{"compound": "Ru(0001) with adsorbed CH3C(CH2)O", "method": "rev-vdW-DF2", "Bader charge on the adsorbate (net) [e]": -0.58, "adsorbate-induced work function change, one adsorbate per 1.02 nm² [eV]": -0.64, "maximum harmonic vibrational wavenumber of the adsorbate [cm⁻¹]": 3032}
{"compound": "CH3C(CH)CH3 bound to the silicon-terminated (10-11) face of hexagonal-phase MoSi2", "method": "rev-vdW-DF2", "Bader charge on the adsorbate (net) [e]": -0.73, "adsorbate-induced work function change, one adsorbate per 1.07 nm² [eV]": -0.77, "maximum harmonic vibrational wavenumber of the adsorbate [cm⁻¹]": 3028}
{"compound": "SiMe3(NMe2) adsorbed on amorphous Al2O3 with 7.2 F per nm²", "system": "coverage 0.90 per nm², intact", "method": "r²SCAN+rVV10", "remark": "one small patch, and a learned potential made the glass; the surface is metastable, as it has a lower form; a bond of the surface opens", "Bader charge on the adsorbate (net, positive for electron loss) [e]": 0.07, "adsorbate-induced shift of the vacuum level [eV]": -1.41}
{"compound": "SiF2 adsorbate on non-crystalline SiO2 with an areal density of 4.1 OH groups per nm²", "system": "coverage 0.69 per nm², intact", "method": "r²SCAN+rVV10", "remark": "one small patch, and a learned potential made the glass; the surface is metastable, as it has a lower form; at best metastable, as a reacted form is lower in r2SCAN+rVV10", "Bader charge on the adsorbate (net, positive for electron loss) [e]": -0.01, "adsorbate-induced shift of the vacuum level [eV]": 0.47}
{"compound": "TiCp2Me2 adsorbed on bare Cu(111)", "system": "coverage 1.14 per nm², intact", "method": "r²SCAN+rVV10", "Bader charge on the adsorbate (net, positive for electron loss) [e]": 0.02, "work function shift upon adsorption [eV]": -1.53}
{"compound": "adsorbed N2 on Rh(111) with preadsorbed NH at 4.0 per nm²", "system": "1.01 nm² cell", "method": "rev-vdW-DF2", "Bader charge on the adsorbate (net) [e]": -0.22, "adsorbate-induced work function change [eV]": 0.17, "maximum harmonic vibrational wavenumber of the adsorbate [cm⁻¹]": 2134}
{"compound": "Co(CH2CHCH) surface species on a CoSi2(111) slab with silicon termination", "method": "rev-vdW-DF2", "Bader charge on the adsorbate (net) [e]": -0.82, "adsorbate-induced work function change, one adsorbate per 1.12 nm² [eV]": -0.57, "maximum harmonic vibrational wavenumber of the adsorbate [cm⁻¹]": 3101}
{"compound": "SiMe3(NMe2) adsorbed on Mo(110), with half a layer of O in threefold hollows (2×1)", "system": "coverage 0.89 per nm², intact", "method": "r²SCAN+rVV10", "Bader charge on the adsorbate (net, positive for electron loss) [e]": 0.10, "work function shift upon adsorption [eV]": -0.98}
{"compound": "CHCHCHCHCHCH adsorbate on γ-phase TiAl(110) with Al termination", "method": "rev-vdW-DF2", "Bader charge on the adsorbate (net) [e]": -4.04, "adsorbate-induced work function change, one adsorbate per 1.37 nm² [eV]": -0.39, "maximum harmonic vibrational wavenumber of the adsorbate [cm⁻¹]": 3030}
{"compound": "Co(0001) with adsorbed CH3N(CH)CH2CN(CH2)CH3", "method": "rev-vdW-DF2", "Bader charge on the adsorbate (net) [e]": -0.96, "adsorbate-induced work function change, one adsorbate per 0.85 nm² [eV]": -1.91, "maximum harmonic vibrational wavenumber of the adsorbate [cm⁻¹]": 3021}
{"compound": "AlClI adsorbed on Al-terminated Al3Ta(110)", "method": "rev-vdW-DF2", "Bader charge on the adsorbate (net) [e]": -0.43, "adsorbate-induced work function change, one adsorbate per 1.4 nm² [eV]": 0.18, "maximum harmonic vibrational wavenumber of the adsorbate [cm⁻¹]": 402}
{"compound": "AlCpCl adsorbed on Al/Ni-terminated NiAl(110)", "method": "rev-vdW-DF2", "Bader charge on the adsorbate (net) [e]": 0.21, "adsorbate-induced work function change, one adsorbate per 0.94 nm² [eV]": -0.36, "maximum harmonic vibrational wavenumber of the adsorbate [cm⁻¹]": 3137}
{"compound": "ScCl adsorbed on the ScSi (010) face terminated by scandium and silicon (c axis shortest, b axis longest)", "method": "rev-vdW-DF2", "remark": "the program warned about an electronic state", "Bader charge on the adsorbate (net) [e]": -0.11, "adsorbate-induced work function change, one adsorbate per 1.16 nm² [eV]": 0.40, "maximum harmonic vibrational wavenumber of the adsorbate [cm⁻¹]": 288}
{"compound": "SiI4/hydroxylated m-HfO2(-111), OH density 2.3 nm⁻² terminal and 2.3 nm⁻² bridging", "system": "coverage 0.76 per nm², intact", "method": "r²SCAN+rVV10", "remark": "partly dissociated, with a bond stretched by over 18%; at best metastable, as a reacted form is lower in r2SCAN+rVV10", "Bader charge on the adsorbate (net, positive for electron loss) [e]": 0.19, "adsorbate-induced shift of the vacuum level [eV]": 0.43}
{"compound": "Ir(CF3C(O)CC(CF3)O)* on Ir(111)", "method": "rev-vdW-DF2", "Bader charge on the adsorbate (net) [e]": -0.75, "adsorbate-induced work function change, one adsorbate per 1.61 nm² [eV]": 0.10, "maximum harmonic vibrational wavenumber of the adsorbate [cm⁻¹]": 1372}
{"compound": "CH3CH2CH2 adsorbed on Co/Si-terminated CoSi(100)", "method": "rev-vdW-DF2", "Bader charge on the adsorbate (net) [e]": -0.58, "adsorbate-induced work function change, one adsorbate per 1.17 nm² [eV]": -0.53, "maximum harmonic vibrational wavenumber of the adsorbate [cm⁻¹]": 3022}